formula & space group & case & theory & remark & result \\
\hline
Rh$_2$NdB$_2$C (100) & I4/mmm & 5.7 Å thick & vdW-DF2 & - & density of states N(E) averaged over approximately E$_F$ ± 0.2 eV 0.957 states/eV per atom; spin polarization around the Fermi energy 65.14 %; maximum local spin moment 3.156 μ_B \\
GaV$_4$MgC$_2$ (11$\bar{2}$0) & P$\bar{6}$m2 & 7.3 Å thick & r2SCAN & - & density of states N(E) averaged over approximately E$_F$ ± 0.2 eV 0.730 states/eV per atom \\
La$_5$P$_4$As & - & (001)-oriented slab, ~11 Å thick ({110} of the parent cubic lattice), outermost La replaced by Sc & vdW-DF3-opt2 & - & density of states N(E) averaged over approximately E$_F$ ± 0.2 eV 0.585 states/eV per atom \\
Al$_6$Zn$_3$La$_2$ (10$\bar{1}$0) & P$\bar{6}$2m & 20.1 Å thick & r2SCAN+SOC & - & density of states N(E) averaged over approximately E$_F$ ± 0.2 eV 0.417 states/eV per atom \\
Ni$_3$Te$_2$Se$_4$ (110) & C2/m & 3.6 Å thick & HSEsol & doubtful: the k-mesh, or the interpolation on it, may be too coarse & density of states N(E) averaged over approximately E$_F$ ± 0.2 eV 0.235 states/eV per atom \\
WRh5 & Amm2 & (010) surface, 8.2 Å film & r2SCAN & - & density of states N(E) averaged over approximately E$_F$ ± 0.2 eV 1.222 states/eV per atom \\
UPS (100) & P4/nmm & 14.8 Å thick & LDA+SOC & - & density of states N(E) averaged over approximately E$_F$ ± 0.2 eV 1.828 states/eV per atom; maximum local spin moment 1.398 μ_B; maximum absolute local orbital moment 1.757 μ_B \\
CoRu$_2$Sc$_3$ (010) & Cmmm & 19.9 Å thick & LDA & - & density of states N(E) averaged over approximately E$_F$ ± 0.2 eV 0.813 states/eV per atom \\